Simulation summary

| formula | space group | case | theory | remark | result | measured |
|---|---|---|---|---|---|---|
| titanium iridium silicide Ti3IrSi4 | Pm, no. 6 | - | r²SCAN | - | density of states within about 0.2 eV of the Fermi energy 0.489 states/eV per atom | - |
| hafnium vanadium titanium silicide HfVTi2Si4 | Pmm2, no. 25 | - | GGA-PBE | - | E_form -0.4 eV/atom | - |
| Hg2SSe | Amm2 | on the lattice of Pb2SSe | rev-vdW-DF2 | - | mean distance to the closest neighbouring atom 2.631 angstrom; Hg-site bond length averaged over the 5 nearest neighbours 2.971 angstrom | - |
| GePb4SeTe4 | R3m, no. 160 | - | GGA-PBEsol | - | average volume per atom 31 A^3/atom | - |
| Ge4HfO16Si2Zr | C2/m, no. 12 | biaxial ε∥ = -1.5%, (001) plane | HSE06@PBE | - | computed E_gap 3.8 eV | - |
| gallium aluminum arsenide Ga5Al3As8 | P3m1, no. 156 | P3m1-type order, 25% pairs of dissimilar atoms | GGA-PBE | - | average volume per atom 24 A^3/atom | - |
| gallium indium phosphide GaIn6P7 | R3m, no. 160 | biaxial ε∥ = -1.6%, (0001) plane | GGA-PBEsol | - | harmonic average of the effective mass of holes over crystal directions 0.139 m_0; energy relative to the unstrained structure 5.720 meV per atom; average of the two in-plane principal stresses (tension taken as positive) -2.373 GPa | - |
| MnSe (manganese monoselenide) | P63/mmc, no. 194 | biaxial ε∥ = +1.5%, (10-10) plane | GGA-PBE | - | total magnetic moment per atom 0.0 μ_B/atom | - |
| lanthanum scandium manganese oxide La3ScMn2O8 | P4mm, no. 99 | - | PBE+U | - | E_form -3.2 eV/atom | - |
| CoGeSiZr | Pm, no. 6 | - | GGA-PBEsol | - | D_calc 6.881 g/cm^3; mean distance to the closest neighbouring atom 2.422 angstrom; a 5.991 angstrom; unit-cell parameter b 2.966 angstrom; lattice constant c 6.815 angstrom; lattice angle β of the conventional cell 90.91 ° | - |
| PrOBr (praseodymium oxide bromide) | P4/nmm, no. 129 | using the PrOCl cell parameters | GGA-PBE | - | mean distance to the closest neighbouring atom 2.613 angstrom; Br-site bond length averaged over the 18 nearest neighbours 3.466 angstrom | - |
| hafnium zirconium nitride Hf3Zr5N8 | P-6m2, no. 187 | P-6m2-type order, 12% pairs of dissimilar atoms | GGA-PBEsol | doubtful: it includes the strain energy of another functional's geometry | configurational energy (P3m1 ordering taken as zero) 0.602 meV per atom | - |
| Ni5Co4Pd intermetallic | P4/m, no. 83 | - | MACE-MPA-0 (machine-learned potential) | - | second-order elastic constant C11 224.9 GPa; second-order elastic constant C12 179.2 GPa; second-order elastic constant C13 165.2 GPa; second-order elastic constant C33 275.4 GPa; second-order elastic constant C44 112.2 GPa | - |
| MnPdGa intermetallic | P-62m, no. 189 | - | GGA-PBE | - | a 7.317 angstrom; lattice constant c 2.942 angstrom | - |
| zirconium nitride Zr2N | P42/mnm, no. 136 | +3.6% [001] uniaxial strain | r²SCAN | - | a 5.372 angstrom; lattice constant c 3.423 angstrom; D_calc 6.606 g/cm^3; mean distance to the closest neighbouring atom 2.246 angstrom; d_min(N–first shell) 2.246 angstrom; longest center-to-vertex distance in the N coordination polyhedron 2.311 angstrom | - |
| Ta2Ir intermetallic | I4/mcm, no. 140 | - | GGA-PBE | - | E_form -0.4 eV/atom | - |
| MnFe3Co2Ni2 intermetallic | Fmmm, no. 69 | biaxial ε∥ = +2%, (001) plane | GGA-PBE | - | average volume per atom 12 A^3/atom | - |
| lead mercury zinc telluride Pb3Hg2ZnTe6 | P3m1, no. 156 | - | GGA-PBEsol | - | harmonic average of the effective mass of holes over crystal directions 0.209 m_0 | - |
| Sc4CN3 | Pm-3m | - | GGA-PBEsol | - | density of states within about 0.2 eV of the Fermi energy 0.235 states/eV per atom; GH 142.0 GPa; Young's modulus (Voigt–Reuss–Hill average) 344.3 GPa; second-order elastic constant C11 390.7 GPa; second-order elastic constant C12 103.5 GPa; second-order elastic constant C44 141.0 GPa | - |
| magnesium cadmium mercury telluride MgCd2HgTe4 | Pm, no. 6 | -2.25% [010] uniaxial strain | SevenNet-0+D3(BJ) (machine-learned potential) | - | average volume per atom 34 A^3/atom | - |
| InVP2Br2 | P-6m2 | -2% uniaxial strain along [1-100] | PBE+D3(BJ) | - | ⟨ε⊥⟩ 0.628 % | - |
| wurtzite GaN | P63mc | - | HSE | - | computed E_gap 3.0 eV | band gap = 3.4 eV (2H) |
| HfOsSi | P-62m | - | GGA-PBEsol | doubtful: the average over energy may be far from the value at the Fermi level itself, and can even change the other way | density of states within about 0.2 eV of the Fermi energy 0.430 states/eV per atom | - |
| Pd4Ni3 intermetallic | R-3m, no. 166 | biaxial ε∥ = +2%, (0001) plane | MACE-MPA-0 (machine-learned potential) | - | average volume per atom 14 A^3/atom | - |